Simulation summary

amorphous InGaO_x (In/Ga = 3/1), O atom (bonded to 2 In and 1 Ga; 2.15 Å from the defect) at an O vacancy holding one H (charge +1; as H on metal; the missing O was bonded to 2 In and 2 Ga; nearest metals Ga at 1.9 Å, In at 2.3 Å, Ga at 2.4 Å, In at 2.5 Å and Ga at 3.4 Å) by r2SCAN (remark: such values missed their lab check; a learned potential made the glass; the structure isn't a minimum in HSE06; includes a lasting rearrangement of the glass) → quadrupole coupling C_Q of ¹⁷O 6.61 MHz, field-gradient asymmetry η 0.61
amorphous In-Ga oxide (In:Ga = 1:5), O atom (bonded to 1 In and 2 Ga; 2.70 Å from the defect) at interstitial H (charge -1; as a hydroxyl; nearest metals Ga at 2.6 Å, In at 2.7 Å, Ga at 2.8 Å, Ga at 3.1 Å and Ga at 3.2 Å) by HSE06 on r2SCAN geometries (remark: such values missed their lab check; a learned potential made the glass; metals trap two of the electrons, and in HSE06 such forms are almost never as stable as charge +1; includes a lasting rearrangement of the glass) → quadrupole coupling C_Q of ¹⁷O 5.79 MHz
amorphous In-Ga-Zn oxide (In:Ga:Zn = 1:4:1), O atom (bonded to 3 Ga; 3.81 Å from the defect) at interstitial H (charge +1; as a hydroxyl; nearest metals Zn at 2.4 Å, Ga at 2.5 Å, Ga at 2.5 Å, In at 2.7 Å and In at 2.8 Å) by r2SCAN (remark: such values missed their lab check; a learned potential made the glass) → quadrupole coupling C_Q of ¹⁷O -4.17 MHz, field-gradient asymmetry η 0.49
amorphous In-Ga-Zn oxide (In:Ga:Zn = 5:1:3), O atom (neighbours Ga at 1.82 Å (which has 4 O), Zn at 1.99 Å (4 O), In at 2.10 Å (5 O); 2.57 Å from the defect) at an O vacancy (charge +2; the missing O was bonded to 2 In and 1 Ga; nearest metals In at 1.4 Å, In at 2.5 Å, Zn at 2.9 Å, Ga at 3.0 Å and Zn at 3.3 Å) by r2SCAN (remark: such values missed their lab check; a learned potential made the glass; includes a lasting rearrangement of the glass) → quadrupole coupling C_Q of ¹⁷O 6.07 MHz, field-gradient asymmetry η 0.19
amorphous GaZnO_x (Ga/Zn = 5/1), O atom (bonded to 2 Ga and 1 Zn; 2.91 Å from the defect) at an O vacancy with one H 3.9 Å away (charge -1; as H on metal; the missing O was bonded to 2 Ga and 2 Zn; the metals nearest to the vacant site are Ga at 1.4 Å, Ga at 1.7 Å, Ga at 2.1 Å, Ga at 3.0 Å and Ga at 3.6 Å) by LAK on r2SCAN geometries (remark: such values missed their lab check; a learned potential made the glass; metals trap two of the electrons) → quadrupole coupling C_Q of ¹⁷O 3.83 MHz
amorphous GaZnO_x (Ga/Zn = 1/2), O atom (bonded to 1 Ga and 3 Zn; to 1 Ga and 2 Zn without the defect; 3.22 Å from the defect) at interstitial H (charge -1; as H on metal; nearest metals Zn at 1.6 Å, Zn at 2.0 Å, Zn at 2.4 Å, Ga at 2.5 Å and Ga at 2.9 Å) by r2SCAN (remark: such values missed their lab check; a learned potential made the glass; usually not the lowest form at this charge; includes a lasting rearrangement of the glass) → quadrupole coupling C_Q of ¹⁷O 3.62 MHz, field-gradient asymmetry η 0.50
amorphous In-Ga-Zn oxide (In:Ga:Zn = 1:3:2), O atom (bonded to 2 In and 2 Ga at 1.90 to 2.47 Å), defect-free, quenched sample 6 by r2SCAN (remark: such values missed their lab check; a learned potential made the glass) → quadrupole coupling C_Q of ¹⁷O -3.30 MHz, field-gradient asymmetry η 0.73
amorphous In-Ga oxide (In:Ga = 1:1), O atom (bonded to 2 In and 1 Ga at 1.82 to 2.10 Å), defect-free, quenched sample 6 by HSE06 on r2SCAN geometries (remark: such values missed their lab check; a learned potential made the glass) → quadrupole coupling C_Q of ¹⁷O 5.22 MHz
amorphous In-Ga-Zn oxide (In:Ga:Zn = 5:1:6), O atom (bonded to 2 In and 2 Zn at 1.97 to 2.31 Å), defect-free, quenched sample 5 by HSE06 on r2SCAN geometries (remark: such values missed their lab check; a learned potential made the glass) → quadrupole coupling C_Q of ¹⁷O -2.70 MHz
amorphous GaZnO_x (Ga/Zn = 1/1), O atom (bonded to 2 Ga and 1 Zn at 1.86 to 2.02 Å), defect-free, quenched sample 8 by HSE06 on r2SCAN geometries (remark: such values missed their lab check; a learned potential made the glass) → quadrupole coupling C_Q of ¹⁷O 4.77 MHz
amorphous InZnO_x (In/Zn = 2/1), O atom (bonded to 2 In and 2 Zn; 3.42 Å from the defect) at an O vacancy holding one H (charge +1; as H on metal; the missing O was bonded to 1 In and 2 Zn; nearest metals Zn at 1.9 Å, In at 1.9 Å, Zn at 2.4 Å, In at 3.4 Å and In at 3.5 Å) by LAK on r2SCAN geometries (remark: such values missed their lab check; a learned potential made the glass; the sign means little, as η is near 1) → quadrupole coupling C_Q of ¹⁷O 1.48 MHz
underdense amorphous InGaZnO₄ of density 4.75 g/cm³, O atom (bonded to 1 In, 1 Ga and 2 Zn; 2.64 Å from the defect) at an O vacancy holding one H (charge -1; as H on metal; the missing O was bonded to 2 In, 1 Ga and 1 Zn; nearest metals In at 1.7 Å, Ga at 2.0 Å, In at 2.4 Å, Zn at 2.7 Å and Zn at 3.4 Å) by HSE06 on r2SCAN geometries (remark: such values missed their lab check; a learned potential made the glass; it may ionize in a larger cell; metals trap two of the electrons, and in HSE06 such forms are almost never as stable as charge +1) → quadrupole coupling C_Q of ¹⁷O -2.89 MHz
non-crystalline In–Ga–Zn oxide with [In]:[Ga]:[Zn] = 1:2:1, O atom (bonded to 2 In and 1 Ga at 1.84 to 2.14 Å), defect-free, quenched sample 8 by r2SCAN (remark: such values missed their lab check; a learned potential made the glass) → quadrupole coupling C_Q of ¹⁷O 4.49 MHz, field-gradient asymmetry η 0.51
non-crystalline In–Ga–Zn oxide with [In]:[Ga]:[Zn] = 3:1:1, O atom (bonded to 2 In and 1 Ga at 1.79 to 2.08 Å), defect-free, quenched sample 8 by HSE06 on r2SCAN geometries (remark: such values missed their lab check; a learned potential made the glass) → quadrupole coupling C_Q of ¹⁷O 5.22 MHz
amorphous In-Zn oxide (In:Zn = 5:1), O atom (bonded to 3 In; 2.86 Å from the defect) at an O vacancy (charge +2; the missing O was bonded to 3 In; nearest metals In at 2.5 Å, In at 2.6 Å, In at 2.6 Å, In at 3.4 Å and In at 3.4 Å) by HSE06 on r2SCAN geometries (remark: such values missed their lab check; a learned potential made the glass) → quadrupole coupling C_Q of ¹⁷O 5.80 MHz
amorphous Ga₂O₃ (a-Ga₂O₃), O atom (bonded to 3 Ga; 3.56 Å from the defect) at interstitial H (charge -1; as a hydroxyl; nearest metals Ga at 2.5 Å, Ga at 2.5 Å, Ga at 2.8 Å, Ga at 2.9 Å and Ga at 3.1 Å) by HSE06 on r2SCAN geometries (remark: such values missed their lab check; a learned potential made the glass; metals trap two of the electrons) → quadrupole coupling C_Q of ¹⁷O 6.21 MHz